crystal & space group & theory & largest lasting moment of a d shell in the paramagnet [μB] & largest instantaneous moment of a d shell [μB] & mass enhancement of the quasiparticles \\
\hline
tetragonal IrPtNi$_{2}$Si$_{2}$ (iridium platinum nickel silicide) & P4mm & PBEsol+DMFT & 0.043 & 0.964 & 1.152 \\